Computed values

crystal, space group, system, method, result
C49 TiSi2, Cmcm, "Ge substituting for Si (12-fold site), 12.5% Ge", GGA-PBEsol, lattice constant a 3.530 Å; lattice constant b 13.47 Å; lattice constant c 3.569 Å; mean distance from the doped site to its 12 nearest neighbours 2.776 Å; change in volume per atom 1.559 %
WReO6, "P4/mmm, tetragonal", "Cl_O center (next to 2 W), 16.7% Cl doping", GGA-PBE, density of states within about 0.4 eV of the Fermi level 0.405 states/eV per atom